| crystal | system | theory | remark | per-cell infrared absorption intensity for light polarized normal to the surface [km/mol] |
|---|---|---|---|---|
| Si(110) slab with a single H atom adsorbed on every top-layer atom | band of the bend of SiH bonded to three Si (6 modes per cell) at the reacting site before the step Si-H* + SiMe3(NMe2) → Si-SiMe3* + HNMe2, 1.3 nm² cell | rev-vdW-DF2 | not checked against measurements | 3.6 |
| amorphous SiO$_{2}$ with 4.1 OH/nm² | band of the twist of CH2 bonded to two C (one mode per cell) at the reacting site after the step O-H* + Si(nPr)(OMe)3 → O-Si(nPr)(OMe)2* + MeOH, 1.5 nm² cell | DFT (PBEsol) | not checked against measurements; one small patch, and a learned potential made the glass; the product may have lower forms | 1.1 |